Nb3Ni (Pm-3n), Co substituting for Ni, 1 in 8
functional: HSE06 hybrid DFT
mean density of states in a window of roughly ±0.4 eV centred on E_F: 0.775 states/eV per atom

Lu2VBiO8 (No. 82)
functional: CHGNet 0.3.0 (machine-learned potential)
remark: doubtful: the cell and its end members may not have kept one structure
formation energy referenced to the I41/a phases of LuVO4 and LuBiO4: 3.257 meV/atom

ThIrBi (No. 216), (1 1 0) facet, 7.2 Å film
functional: mTASK
work function Φ: 2.93 eV

Ca2Nb3O8 (C2/m), neutral Ca vacancy, 26-atom cell, from the pure elements
functional: MACE-MPA-0 (machine-learned potential)
E_form: 3.63 eV

Ti3In3Al2 (No. 189)
functional: PET-OMat-S (machine-learned potential)
elastic stiffness c44: 72.33 GPa
Voigt-Reuss-Hill Poisson ratio ν_VRH: 0.254
isotropic aggregate V_P: 5.030 km/s
polycrystalline transverse sound velocity: 2.888 km/s
θ_D^el: 358.8 K

Ta4W2Mo3 (No. 164)
functional: HSE06 hybrid DFT
K_0: 259 GPa

Ca3Ni4In4 (No. 217), (0 0 1) facet, 11.5 Å film
functional: GGA-PBEsol
computed energy band gap: 0.00 eV

Mo5S3Se7 (No. 8)
functional: DFT-LDA
computed largest gap near E_F: 0.814 eV
computed HOMO-LUMO gap: 0.814 eV